Crystal & Symmetry & Case & Method & Remark & Result \\
\hline
Ca2MnO4 & I41/acd & O migration by the vacancy mechanism, charge: -2, path: the easiest & r2SCAN+U on a learned potential's paths & - & activation barrier for hopping 0.94 eV \\
orthorhombic Ba2CaWN4 & Fddd & Ca_i migration, ion charge: 2, path: the easiest & r2SCAN on a learned potential's paths & - & activation barrier for hopping 0.82 eV \\
zinc-blende boron arsenide & - & Zr_i migration, q=0 & DFT-r2SCAN & this method missed its lab check & energy barrier for migration in three dimensions 2.27 eV \\
β-gallium oxide & - & Fe_i migration, q=+2, unpaired electrons: 4 & DFT-r2SCAN & - & migration barrier along [0 1 0] 0.28 eV; upper limit on E_mig for (2 0 -1) in-plane diffusion 1.04 eV; 3D migration energy E_m (upper bound) 1.19 eV \\
polar orthorhombic hafnium oxide & - & Sr–vacancy pair moving on the Hf sublattice, q=-6 & DFT-r2SCAN & - & migration barrier along [0 0 1] 2.81 eV; maximum saddle-point energy of jumps in which the solute moves 2.81 eV; upper limit on E_mig for (0 1 0) in-plane diffusion 3.23 eV; 3D migration energy E_m (upper bound) 4.26 eV \\
wurtzite aluminum nitride & - & Mg_i migration, q=+2 & DFT-HSE06 & - & ΔE_m for migration in the (0 0 1) plane 1.84 eV \\
diamond-cubic silicon & - & Al–vacancy pair moving on the Si sublattice, q=0, unpaired electrons: 1 & DFT-r2SCAN & this method missed its lab check & energy barrier for migration in three dimensions 1.59 eV \\
corundum alumina & - & C_i migration, q=-2 & DFT-HSE06 & this method missed its lab check & energy barrier for migration in three dimensions 2.08 eV \\
bixbyite indium oxide & - & F–vacancy pair moving on the O sublattice, q=+3 & RPA+ on HSE06's orbitals & The guest and the vacancy have formal charges of one sign, so they may repel, and be kept together only by the definition; this method missed its lab check & energy barrier for migration in three dimensions 1.06 eV \\
bixbyite yttrium oxide & - & S_i migration, q=-2 & RPA+ on HSE06's orbitals & In r2SCAN a form with the displaced host atom further from the guest, or the host further rearranged, lies up to 1.1 eV below the lowest compact form; this method missed its lab check & energy barrier for migration in three dimensions 1.78 eV \\
α-quartz silica & - & As_i migration, q=+1 & CCSD(T) embedded in RPA+ & This record's closed shell isn't the defect's lowest state; In HSE06 the form with 2 unpaired electrons is 0.06 eV lower, and its own barrier is 0.20 eV; The lowest form's or the saddle's largest moves, in the smaller cell and then in HSE06, add up to over 0.8 Å, so HSE06's value is less sure; r2SCAN's value in the smaller cell, where this and the later corrections are taken, differs from the larger cell's by 0.29 eV; In earlier runs, with structures that HSE06 relaxed itself, its barrier was 0.55 eV, so r2SCAN's may not suit this or the later methods; this method missed its lab check & migration barrier along [0 0 1] 0.37 eV \\
trigonal HfAl4C4 & P-3m1 & Al_i migration, path: the easiest & r2SCAN on a learned potential's paths & - & activation barrier for hopping 1.28 eV \\